Simulation summary

DFT (PBEsol) run on ordered Sc₀.₅In₀.₅N in No. 59, uniaxial ε_[001] = -3%, ε_⊥ = 0 finished: theoretical E_g (direct) = 2.193 eV
r2SCAN0 run on CsKSeF6 in P312 finished: theoretical E_g (direct) = 6.860 eV
TASK run on Mg₂S₃Sr in No. 164 finished: theoretical E_g (direct) = 4.582 eV
M06-SX run on wurtzite GaN in No. 186, +1.5% shear, axes [0001] and [11̄00] finished: theoretical E_g (direct) = 3.551 eV; vs experimental value: unstrained GaN (wurtzite, P63mc): band gap = 3.39 eV (298 K)